formula; case; method; remark; result
amorphous GeSe; reaction Ge-Ge + H2 → Ge-H + H-Ge of one molecule with one Ge-Ge bond, at one 2.5 Å bond picked for a low product, with the attacked Ge bonded to 3 Se and 1 Ge, and the leaving Ge to 4 Ge at angles of 82°, 107° and 112° to the bond; r2SCAN on r2SCAN+rVV10 geometries; "the same calculation in r2SCAN+rVV10 missed its lab check on reaction energies; a learned potential made the glass"; energy of reaction from the separated gas molecule and glass, negative when energetically favored 0.30 eV
the reaction SiCl4* → SiCl3* + Cl* on Si-terminated tetragonal WSi2(112) precovered with 14.5 Si per nm²; 1.24 nm² cell; RPBE//rev-vdW-DF2; "not checked against measurements; an adsorbed state may be short-lived; the surface itself rearranges; the search may have missed a lower arrangement of the layer"; reaction energy relative to isolated adsorbed species, without coadsorbate interactions -1.50 eV
the reaction SiIOC(CH3)(CHC(CH3)(O))* → acac* + SiI* on Ni/Si-terminated NiSi(010) (axes b < a < c); acac: acetylacetonate; rev-vdW-DF2; not checked against measurements; reaction energy relative to isolated adsorbed species, without coadsorbate interactions -0.29 eV
loss of one O atom from adsorbed HCOOH to the Ru(10-15) surface, leaving CHOH* and O*, at an oxygen precoverage of 8.9 atoms per nm²; 1.35 nm² cell; rev-vdW-DF2; "not checked against measurements; the layer rearranges into a higher form than its reference, and a lower one may exist; the search may have missed a lower arrangement of the layer"; reaction energy relative to isolated adsorbed species, without coadsorbate interactions 0.83 eV
Si0.5Ge0.5(100)-(2×1):H (one H per dimer atom); etch step (*GeH)(*Si)2SiH + H(g) → (*GeH)(*Si)SiH2 + *Si• (H• breaking the Si-Si back bond), at a site with one Si that starts bonded to H at 1.49, Si at 2.35, Si at 2.36 and Ge at 2.46 Å, whose 2.36 Å bond breaks, 1.22 nm² cell; r2SCAN+rVV10; "not checked against measurements; one random arrangement of the alloy"; energy of the product state with respect to the non-interacting reactants -1.02 eV
La2Si2O7 (amorphous); reaction Si-O + H2S → Si-SH + H-O of one molecule with one Si-O bond, at one 1.61 Å bond picked for a low transition state, with the attacked Si bonded to 4 O, and the leaving O to 1 Si and 2 La at angles of 99° and 109° to the bond; r2SCAN on r2SCAN+rVV10 geometries; "the same calculation in r2SCAN+rVV10 missed its lab check on reaction energies; a learned potential made the glass; other bonds change too; the search is unsure in glasses with a metal; the attacked bond doesn't fully break"; energy of reaction from the separated gas molecule and glass, negative when energetically favored 1.18 eV
reaction Hf(MeCp)(NH2)* + H* → Hf(NH2)* + MeCpH* on Hf/N-terminated HfN(100); MeCpH: 1-methylcyclopentadiene; rev-vdW-DF2; this method puts whole depositions too far uphill; reaction energy relative to isolated adsorbed species, without coadsorbate interactions 1.99 eV
the reaction TaH2(NH2)Cp2* → TaH(NH2)Cp2* + H* on N-terminated ε-TaN(10-11); -; RPBE//rev-vdW-DF2; "this method puts whole depositions too far uphill; an adsorbate's ring lies on the surface, and has nearly left its metal"; reaction energy relative to isolated adsorbed species, without coadsorbate interactions -0.18 eV
SiFI* scission to SiF* + I* on Si-terminated ZrSi2 (021) (axis convention c < a < b); -; RPBE//rev-vdW-DF2; not checked against measurements; reaction energy relative to isolated adsorbed species, without coadsorbate interactions -0.82 eV
LaF3(0001); "ligand transfer F* + AlCl(CH3)2 → Cl* + AlF(CH3)2, which hands Cl to a top La atom (originally bonded to 9 F; already with 1 Cl in place of as many F), 1.33 nm² cell"; r2SCAN+rVV10; "not checked against measurements; other bonds change too; the ligand ends on another atom"; ΔE from the most strongly bound state found to the isolated products 1.96 eV
reaction Al(dmap)Cl* → Al(dmap)* + Cl* on Al-terminated NiAl(100); dmap: 1-dimethylamino-2-propoxide; r2SCAN+rVV10//rev-vdW-DF2; this method puts whole depositions too far uphill; reaction energy relative to isolated adsorbed species, without coadsorbate interactions -0.20 eV
Ti(0001) with a terrace Br coverage of 0.8 nm⁻²; etch step *TiBr + *Br → TiBr2(g) (the Ti is an adatom, and takes Br from the terrace), 1.19 nm² cell; rev-vdW-DF2//r2SCAN+rVV10; "not checked against measurements; its electronic state is in doubt; other bonds change too; r2SCAN+rVV10's magnetism here may be an artefact; the open-shell product is less sure"; "ΔE_rxn (to separated products) 5.04 eV; product desorption energy 4.97 eV; desorption energy of the gaseous product relative to its most stable adsorbed state found 5.06 eV"
the reaction HCHO* → CH2* + O* on Ir(111) precovered with 2.9 CH2CHCH2 per nm²; 1.03 nm² cell; optB88-vdW//rev-vdW-DF2; not checked against measurements; reaction energy relative to isolated adsorbed species, without coadsorbate interactions -0.26 eV
*RuF5 + *AlH3 → *AlH3F + *RuF4 on the mixed Al/Ru-terminated RuAl(110) surface; -; optB88-vdW//rev-vdW-DF2; this method puts whole depositions too far uphill; reaction energy relative to isolated adsorbed species, without coadsorbate interactions -1.63 eV
reaction Al(CH3)F* → Al(CH3)* + F* on Al-terminated D023-ZrAl3(110); -; r2SCAN+rVV10//rev-vdW-DF2; this method puts whole depositions too far uphill; reaction energy relative to isolated adsorbed species, without coadsorbate interactions 0.12 eV
fluorinated alpha-Al2O3(0001), 15.3 F/nm²; ligand transfer F* + SiBr4 → Br* + SiFBr3, which hands Br to a top Al atom (originally bonded to 3 O and 3 F), 1.37 nm² cell; rev-vdW-DF2//r2SCAN+rVV10; "not checked against measurements; a surface atom is also pulled from its site"; reaction energy before product desorption, relative to the separated reactants 1.72 eV